DFT results

RPBE//r2SCAN+rVV10 run on (101)-oriented alpha-cristobalite SiO2 with a silanol number of 4.9 OH/nm2 (all single silanols), reaction Ga-O-H* + Sn(NMe2)4 → Ga-O-Sn(NMe2)3* + HNMe2 (next cycle's ligand exchange; following O-H* + GaMe3 → O-GaMe2* + CH4 and then O-GaMe2* + H2O → O-GaMe(OH)* + CH4 and then O-GaMe(OH)* + H2O → O-Ga(OH)2* + CH4; the grafted Ga is bonded to one O and one OH of the surface), calculated in a cell of 1.63 square nanometers (remark: r2SCAN+rVV10 missed its lab check on barriers; a barrierless path may exist; a lower path may exist; the starting surface has a lower form) finished: E(TS) − E(adsorbed reactants) = 0.43 eV, TS energy relative to isolated reactants = 0.12 eV, reverse activation energy relative to the adsorbed products = 0.87 eV, overall energy barrier including desorption (largest rise from any state to a subsequent one) = 0.43 eV